According to DFT-r2SCAN, CuSO4 (space group Pnma) (at 600 K) has a cubic force at classical thermal amplitudes (% of harmonic) of 20, a Γ_4ph as a percentage of Γ_total for heat-carrying phonons of 32 and a tunnelling contribution as a percentage of thermal conductivity of 38. At the r²SCAN+rVV10 level, ordered HfSe1.5S0.5 (space group P-3m1) (at 600 K) shows a cubic force at classical thermal amplitudes (% of harmonic) of 24, a Γ_4ph as a percentage of Γ_total for heat-carrying phonons of 15 and a tunnelling contribution as a percentage of thermal conductivity of 6.